{"compound": "K2SI3Br3", "space_group": "Fmm2", "system": "under biaxial strain of +0.8% in the (001) plane", "method": "M06-2X", "calculated E_gap [eV]": 3.5}
{"compound": "CuFe2Se4", "space_group": "C2/m", "method": "PBEsol+SOC", "calculated E_gap [eV]": 0.0}